DFT results

Crystal, Space group, Theory, Bulk modulus [GPa]
tetragonal BaMgGa intermetallic, P4/nmm, MACE-MPA-0 (machine-learned potential), 24
rhombohedral Mg₂Pb₂SnS₅ (magnesium lead tin sulfide), R3m, DFT-PBEsol, 66
orthorhombic TiSi₄C₅, Imm2, PET-OMat-S (machine-learned potential), 192
BaMgSe2, Pmmn, DFT-PBEsol, 45
tetragonal LaGe₂NbO₈, I4̄, DFT-PBEsol, 186
trigonal InGa₅P₄As₂, P3m1, hybrid DFT (HSE06), 78
Hf2CN4, P-3m1, SevenNet-0 (machine-learned potential), 160
monoclinic Ag₂AlBTe₂Se₂, C2, DFT-PBEsol, 61
tetragonal Cu₄AgAl₅ intermetallic, P4/mmm, DFT-PBEsol, 120
triclinic Hf₃Se₃S₂Te, P1, rVV10, 33
tetragonal W₄AlGe (tungsten aluminum germanide), I422, hybrid DFT (HSE06), 272
cubic HfPdCuGa intermetallic, F4̄3m, MACE-MPA-0 (machine-learned potential), 138